Calculated properties

We ran r²SCAN with the coupling to phonons on Sc5Se4S in #166 (spin-orbit: if heavy) and found that its r2SCAN electronic specific heat coefficient γ, including any spin-orbit correction is 21.61 mJ/(mol K²).
We ran r²SCAN with the coupling to phonons on Sc6S5 in #12 and found that its r2SCAN electronic specific heat coefficient γ, including any spin-orbit correction is 16.70 mJ/(mol K²).
We ran Eliashberg theory (on r²SCAN's linear response, with PBEsol's spin-orbit correction) on α-Ta5Si3 in #140 and found that its r2SCAN electronic specific heat coefficient γ, including any spin-orbit correction is 8.09 mJ/(mol K²), its anisotropic Migdal–Eliashberg critical temperature Tc (r²SCAN, SOC-corrected where applicable) is 0.0 K, its electron-phonon coupling constant is 0.34, its superconducting critical temperature Tc from the isotropic Eliashberg equations is 0.0 K, its λ⟨ω²⟩ (r2SCAN, with any SOC correction) is 151 meV² and its ω_log (r2SCAN, with any SOC correction) is 16.8 meV.
We ran r²SCAN with the coupling to phonons on Sm3ZnO in #63 and found that its r2SCAN electronic specific heat coefficient γ, including any spin-orbit correction is 12.56 mJ/(mol K²).
When Pr12Ni6Ge in Im-3 is calculated with r²SCAN with the coupling to phonons, the r2SCAN electronic specific heat coefficient γ, including any spin-orbit correction is 111.97 mJ/(mol K²).
When DyRu2Si2 in I4/mmm is calculated with r²SCAN with the coupling to phonons, the r2SCAN electronic specific heat coefficient γ, including any spin-orbit correction is 6.21 mJ/(mol K²).
We ran r²SCAN with the coupling to phonons on BaRhIn4 in #51 and found that its r2SCAN electronic specific heat coefficient γ, including any spin-orbit correction is 4.98 mJ/(mol K²).
We ran r²SCAN with the coupling to phonons on Zr3ZnO in #63 and found that its r2SCAN electronic specific heat coefficient γ, including any spin-orbit correction is 10.65 mJ/(mol K²).